Simulation summary

Within SevenNet-0 (machine-learned potential), a sulfur-for-phosphorus substitution (SP) (7-fold site) in Na₆WP₄ [P6₃mc] (1 out of 16) is found to have a substitutional energy of -1.3 eV.

Within DFT-PBEsol, Ga substituting for In (next to 2 Ir) in BaIrIn4 [Pmma] (1 in 16) is found to have a substitutional energy of -0.4 eV.

A copper-for-nickel substitution (CuNi) (next to 1 Ge, 3 Ni, 6 Ru and 4 Si) in Ru₂Ni₅Ge₂Si₂ [P3m1] (1 out of 15) was studied in MACE-MPA-0 (machine-learned potential), where its substitutional energy equals 0.6 eV.

Within DFT-HSE06, Bi substituting for Sb in HfPdSb [Pnma] (1 in 8) is found to have a substitutional energy of 1.1 eV.